Calculated properties

| compound | space group | case | method | remark | result |
|---|---|---|---|---|---|
| 4H-SiC | - | Zr_Si center, 4H polytype, quasi-cubic (k) Si site, neutral, 1e20 defects/cm³, averaged over directions | r2SCAN + T-matrix and Boltzmann transport | this method missed its lab check | lattice thermal conductivity at 300 K with a boundary scattering length of 20 nm 25.5 W m⁻¹ K⁻¹; lattice thermal conductivity at 300 K with a boundary scattering length of 100 nm 53.2 W m⁻¹ K⁻¹; lattice thermal conductivity at 300 K with a boundary scattering length of 1000 nm 85.2 W m⁻¹ K⁻¹ |
| cubic diamond (C) | - | Li_i center, charge -1, no free-carrier scattering | PBEsol (partly with r2SCAN force constants) + T-matrix and Boltzmann transport | the same calculation in r2SCAN missed its lab check on dopants that give free carriers; from a small supercell, whose images affect the defect strongly | phonon thermal conductivity at 300 K and a defect density of 1 × 10¹⁷ cm⁻³ 2310 W m⁻¹ K⁻¹; 300 K lattice thermal conductivity at a defect density of 1E18 cm-3 2230 W m⁻¹ K⁻¹; κ_L at 300 K with 1 × 10¹⁹ defects/cm³ 1740 W m⁻¹ K⁻¹; κ_latt(300 K) at a defect concentration of 1×10²⁰ cm⁻³ 861 W m⁻¹ K⁻¹; lattice thermal conductivity at 300 K for a defect concentration of 1 × 10²¹ cm⁻³ 354 W m⁻¹ K⁻¹ |
| wurtzite GaN | P63mc | Ge on Ga's site, charge +1, no free-carrier scattering, 1e20 defects/cm³ | PBEsol (partly with r2SCAN force constants) + T-matrix and Boltzmann transport | the same calculation in r2SCAN missed its lab check on dopants that give free carriers; the defect's scattering is probably a little low | 300 K lattice thermal conductivity k_⊥c 203 W m⁻¹ K⁻¹; phonon thermal conductivity parallel to the c-axis at T = 300 K 198 W m⁻¹ K⁻¹ |
| zinc-blende GaP | F-43m | Mg on Ga's site, charge -1, no free-carrier scattering | r2SCAN + T-matrix and Boltzmann transport | this method missed its lab check on dopants that give free carriers; the defect's scattering is probably a little low | phonon thermal conductivity at 300 K and a defect density of 1 × 10¹⁷ cm⁻³ 104 W m⁻¹ K⁻¹; 300 K lattice thermal conductivity at a defect density of 1E18 cm-3 103 W m⁻¹ K⁻¹; κ_L at 300 K with 1 × 10¹⁹ defects/cm³ 94.5 W m⁻¹ K⁻¹; κ_latt(300 K) at a defect concentration of 1×10²⁰ cm⁻³ 59.6 W m⁻¹ K⁻¹; lattice thermal conductivity at 300 K for a defect concentration of 1 × 10²¹ cm⁻³ 23.8 W m⁻¹ K⁻¹ |
| AlN | - | P_N center, neutral, 1e20 defects/cm³ | r2SCAN + T-matrix and Boltzmann transport | this method missed its lab check | 300 K lattice thermal conductivity k_⊥c 191 W m⁻¹ K⁻¹; phonon thermal conductivity parallel to the c-axis at T = 300 K 182 W m⁻¹ K⁻¹ |
| ZnInGaO4 | R3m | Li on In's site, ordered model, charge -2, no free-carrier scattering, averaged over directions | PBEsol (partly with r2SCAN force constants) + T-matrix and Boltzmann transport | the same calculation in r2SCAN missed its lab check on dopants that give free carriers; the defect's scattering is probably a little low; the real, disordered material conducts heat much less well; rough, as an atom is too loosely held to be harmonic | phonon thermal conductivity at 300 K and a defect density of 1 × 10¹⁷ cm⁻³ 23.2 W m⁻¹ K⁻¹; 300 K lattice thermal conductivity at a defect density of 1E18 cm-3 23.1 W m⁻¹ K⁻¹; κ_L at 300 K with 1 × 10¹⁹ defects/cm³ 22.5 W m⁻¹ K⁻¹; κ_latt(300 K) at a defect concentration of 1×10²⁰ cm⁻³ 18.4 W m⁻¹ K⁻¹; lattice thermal conductivity at 300 K for a defect concentration of 1 × 10²¹ cm⁻³ 9.46 W m⁻¹ K⁻¹ |
| α-Al2O3 | R-3c | In_Al center, charge -2, In relaxed off the site, no free-carrier scattering, 1e20 defects/cm³, averaged over directions | PBEsol (partly with r2SCAN force constants) + T-matrix and Boltzmann transport | the same calculation in r2SCAN missed its lab check on dopants that give free carriers; the defect's scattering is probably a little low; may not be converged in the phonon mesh | lattice thermal conductivity at 300 K with a boundary scattering length of 20 nm 9.54 W m⁻¹ K⁻¹; lattice thermal conductivity at 300 K with a boundary scattering length of 100 nm 14.1 W m⁻¹ K⁻¹; lattice thermal conductivity at 300 K with a boundary scattering length of 1000 nm 19.6 W m⁻¹ K⁻¹ |
| Si | - | Mg_Si center, charge -2, no free-carrier scattering, 1e20 defects/cm³ | r2SCAN + T-matrix and Boltzmann transport | this method missed its lab check on dopants that give free carriers | κ_L (300 K, defect mass perturbation only) 163 W m⁻¹ K⁻¹; lattice thermal conductivity at 300 K with defect scattering from force-constant changes only 88.3 W m⁻¹ K⁻¹ |